Computed values

Within r²SCAN, the (1-10) surface of Bi15PdSc16S48 [P1] (remark: may be polar) is found to have a surface energy of 0.39 J/m².

The Lu$_\text{Ge}$ defect in lutetium pyrogermanate [C2/m, No. 12] was studied in the study of a defect (r2SCAN, against HSE06's band edges, with one trapped carrier's self-interaction removed), where its defect's formation energy in mid-gap, under the growth that favours it equals 1.99 eV.

Within evGW0, K$_{3}$Mg$_{2}$Cl$_{7}$ [I4/mmm, No. 139] is found to have a calculated band gap of 8.60 eV.

Within HSE06, Ba$_{24}$Cr$_{7}$MoO$_{48}$ [Cm, No. 8] is found to have a calculated band gap with spin-orbit coupling of 1.87 eV.